Computed values

Task: estimate the ωB97M-V//ωB97X-D3(BJ) result for gaseous SiH2(OPh) (name: dihydrido(phenoxo)silicon) (remark: not checked against measurements).
Answer: adiabatic ionization energy 6.92 eV

Q: What does ωB97M-V//ωB97X-D3(BJ) give for gaseous TiCl2Br2 (name: dibromodichlorotitanium) (remark: not checked against measurements)?
A: The adiabatic ionization energy is 10.44 eV.

Q: What does ωB97M-V//ωB97X-D3(BJ) give for gaseous NiI(NH2) (name: amidoiodonickel) (remark: not checked against measurements; a ground state's spin is unsure)?
A: The adiabatic ionization energy (the cation is rearranged) is 9.00 eV.

Q: What does r2SCAN-D4//ωB97X-D3(BJ) give for gaseous CuCl(PF3) (name: chloro(trifluorophosphine)copper) (remark: not checked against measurements; the double hybrid and the other functionals disagree)?
A: The adiabatic ionization energy is 9.74 eV.

Task: estimate the ωB97M-V//ωB97X-D3(BJ) result for gaseous RhOCl2 (name: dichlorooxorhodium) (remark: not checked against measurements; a ground state's spin is unsure).
Answer: adiabatic ionization energy 10.63 eV

Task: estimate the B2GP-PLYP-D3(BJ)//ωB97X-D3(BJ) result for gaseous FeCl(CO) (name: carbonylchloroiron) (remark: not checked against measurements; spin-contaminated).
Answer: adiabatic ionization energy 7.85 eV, vertical electron affinity 1.18 eV, adiabatic electron affinity 1.49 eV and anion vertical detachment energy 1.15 eV

Task: estimate the r2SCAN-D4//ωB97X-D3(BJ) result for gaseous LaI3 (name: lanthanum triiodide) (remark: not checked against measurements).
Answer: adiabatic ionization energy (the cation is rearranged) 8.52 eV and adiabatic electron affinity 1.93 eV

Task: estimate the PBE0-D3(BJ)//ωB97X-D3(BJ) result for gaseous Zr(NEt2)2 (name: bis(diethylamido)zirconium) (remark: not checked against measurements; a ground state's spin is unsure).
Answer: adiabatic ionization energy (the cation is rearranged) 4.94 eV, vertical electron affinity 0.21 eV and adiabatic electron affinity 0.33 eV

Q: What does CCSD(T)//ωB97X-D3(BJ) give for gaseous Mn(CO)3 (name: tricarbonylmanganese) (remark: a large triples correction; spin-contaminated)?
A: The adiabatic ionization energy is 6.55 eV.

Q: What does ωB97M-V//ωB97X-D3(BJ) give for gaseous Ni(Me-amd) (name: (N,N'-dimethylacetamidinato)nickel) (remark: not checked against measurements)?
A: The adiabatic ionization energy is 6.40 eV.

Task: estimate the ωB97M-V//ωB97X-D3(BJ) result for gaseous CF3CCCF2 (remark: not checked against measurements).
Answer: adiabatic ionization energy 8.57 eV

Task: estimate the PBE0-D3(BJ)//ωB97X-D3(BJ) result for gaseous GeClI (name: chloroiodogermylene) (remark: not checked against measurements).
Answer: adiabatic ionization energy 9.34 eV and adiabatic electron affinity 1.71 eV

Task: estimate the ωB97M-V//ωB97X-D3(BJ) result for gaseous GeCl3(PMe3) (name: trichloro(trimethylphosphine)germanium) (remark: not checked against measurements).
Answer: adiabatic ionization energy 5.74 eV

Task: estimate the B2GP-PLYP-D3(BJ)//ωB97X-D3(BJ) result for gaseous VCl3I (name: trichloroiodovanadium) (remark: not checked against measurements).
Answer: adiabatic ionization energy 7.96 eV and adiabatic electron affinity 3.63 eV

Q: What does CCSD(T)//ωB97X-D3(BJ) give for gaseous W(NH2)3 (name: triamidotungsten) (remark: not checked against measurements; a ground state's spin is unsure)?
A: The adiabatic ionization energy is 6.28 eV.

Task: estimate the r2SCAN-D4//ωB97X-D3(BJ) result for gaseous Et2S (name: diethyl sulfide).
Answer: adiabatic ionization energy 8.10 eV

Q: What does ωB97M-V//ωB97X-D3(BJ) give for gaseous AsH2Br (name: bromoarsine) (remark: not checked against measurements)?
A: The adiabatic ionization energy is 9.64 eV, the adiabatic electron affinity is 1.09 eV and the anion vertical detachment energy is 2.41 eV.

Task: estimate the B2GP-PLYP-D3(BJ)//ωB97X-D3(BJ) result for gaseous Hf(NEt2) (name: (diethylamido)hafnium) (remark: not checked against measurements).
Answer: adiabatic ionization energy 5.66 eV

Task: estimate the PBE0-D3(BJ)//ωB97X-D3(BJ) result for gaseous WO(NH2) (name: amidooxotungsten) (remark: not checked against measurements; a ground state's spin is unsure).
Answer: adiabatic ionization energy 7.67 eV, adiabatic electron affinity 1.08 eV and anion vertical detachment energy 1.15 eV

Task: estimate the ωB97M-V//ωB97X-D3(BJ) result for gaseous HfCl3(py) (name: trichloro(pyridine)hafnium) (remark: not checked against measurements).
Answer: adiabatic ionization energy 5.58 eV

Task: estimate the r2SCAN-D4//ωB97X-D3(BJ) result for gaseous CF3OH (name: trifluoromethanol).
Answer: adiabatic ionization energy 12.57 eV

Q: What does ωB97M-V//ωB97X-D3(BJ) give for gaseous GeH(SMe2) (name: (dimethyl sulfide)hydridogermanium) (remark: not checked against measurements)?
A: The adiabatic ionization energy is 6.17 eV.

Task: estimate the B2GP-PLYP-D3(BJ)//ωB97X-D3(BJ) result for gaseous AlMe(iBu) (name: isobutyl(methyl)aluminium).
Answer: adiabatic ionization energy 5.79 eV

Q: What does ωB97M-V//ωB97X-D3(BJ) give for gaseous HCl (name: hydrogen chloride) (remark: not checked against measurements)?
A: The adiabatic ionization energy is 12.63 eV.